Formula & Space group & System & Theory & Remark & Energy of substitution [eV] \\
\hline
MgNiAu$_6$ intermetallic & P4/mmm, tetragonal & Ag at the Ni position, sublattice concentration 1/4 & PET-OMat-S (machine-learned potential) & - & -0.6 \\
LaVO4 & P21/c & Gd substituting for V, 1 in 4 & r²SCAN & doubtful: it includes the strain energy of another functional's geometry & 3.9 \\
ordered Mg$_{0.5}$Zn$_{0.5}$Se & Pmc2$_1$, orthorhombic & P at the Se position (site 2 of 2), sublattice concentration 1/16 & r²SCAN & - & 2.6 \\
cubic Hf$_3$N$_4$ & - & Ir at the Hf position, sublattice concentration 1/12 & PBEsol & - & 7.3 \\